Simulation summary

Within PBE, SmTiSi (P4/nmm) is found to have a ρ_calc of 5.84 g/cm3 and a ΔE vs. competing phases of 19 meV/atom.
Within r2SCAN+U, MnP2O6 (No. 15) is found to have a ρ_calc of 3.24 g/cm3. Experiment gives MnP2O6 (amorphous) a density of 2.92 g/cm³ (melt-quenched glass).
Within r2SCAN, Ti8Mo3Rh5 (No. 221) is found to have a ρ_calc of 8.24 g/cm3, a ΔE vs. competing phases of -63 meV/atom, a crystal binding energy relative to isolated atoms of 5.75 eV per atom and a Fermi-level density of states of 0.264 per eV per atom.
Within r2SCAN, FeAsS (No. 43) is found to have a ρ_calc of 6.32 g/cm3, a ΔE vs. competing phases of 19 meV/atom and a crystal binding energy relative to isolated atoms of 3.84 eV per atom. When FeAsS (arsenopyrite, P21/c) is measured, the density is 6.07 g/cm³ (specific gravity).
Within PBE, VMnSi4 (No. 123) is found to have a ρ_calc of 4.94 g/cm3, a ΔE vs. competing phases of 52 meV/atom, a crystal binding energy relative to isolated atoms of 4.97 eV per atom and a Fermi-level density of states of 0.39 per eV per atom.
Within r2SCAN, Li2CN2 (No. 139) is found to have a ρ_calc of 1.54 g/cm3, a ΔE vs. competing phases of -366 meV/atom and a crystal binding energy relative to isolated atoms of 4.83 eV per atom. Experiment gives it a density of 1.51 g/cm³ (tetragonal).
Within r2SCAN, Mn2PtBe3 (No. 194) is found to have a ρ_calc of 8.06 g/cm3, a crystal binding energy relative to isolated atoms of 4.39 eV per atom and a Fermi-level density of states of 0.065 per eV per atom.
Sr2Mn2O5 (No. 40) was studied in r2SCAN+U, where its ρ_calc equals 5.07 g/cm3.
Li2Cu4AlSi (P4/mmm) was studied in r2SCAN, where its ρ_calc equals 5.60 g/cm3, its ΔE vs. competing phases equals 27 meV/atom, its crystal binding energy relative to isolated atoms equals 3.59 eV per atom and its Fermi-level density of states equals 0.24 per eV per atom.
NaBiO2 (No. 9) was studied in r2SCAN+rVV10, where its ρ_calc equals 7.22 g/cm3, its ΔE vs. competing phases equals 35 meV/atom and its crystal binding energy relative to isolated atoms equals 3.83 eV per atom.
FeAsO4 (Cmcm) was studied in r2SCAN+U, where its ρ_calc equals 4.62 g/cm3 and its ΔE vs. competing phases equals -29 meV/atom. Experimentally, FeAsO4 (monoclinic, P21/c) has a density of 4.32 g/cm³ (single crystal, specific gravity).
CuNbS2 (No. 194) (no spin) was studied in PBE, where its ρ_calc equals 5.05 g/cm3, its crystal binding energy relative to isolated atoms equals 4.96 eV per atom and its Fermi-level density of states equals 0.04 per eV per atom.